{"formula": "an isolated pair of neutral He and I atoms", "case": "lowest electronic state found, classical scattering by the repulsive part of the potential, by centre-of-mass energy", "xc": "scalar-relativistic LDA", "remark": "not checked against measurements", "MTCS at 100 eV [Å²]": 1.89, "MTCS at 300 eV [Å²]": 0.950, "MTCS at 1000 eV [Å²]": 0.377, "MTCS at 3000 eV [Å²]": 0.140}
{"formula": "neutral S atom interacting with a neutral Ti atom in vacuum", "case": "lowest-energy state found, classical scattering from the repulsive branch, as a function of c.m. collision energy", "xc": "scalar-relativistic LDA", "remark": "not checked against measurements", "MTCS at 100 eV [Å²]": 3.12, "MTCS at 300 eV [Å²]": 1.89, "MTCS at 1000 eV [Å²]": 0.879, "MTCS at 3000 eV [Å²]": 0.390}